HSE06 predicts that the indium molybdenum sulfide InMo4S8 (#216) has a maximum magnitude of the atomic-sphere moment μ(Mo) of 0.20 Bohr magnetons.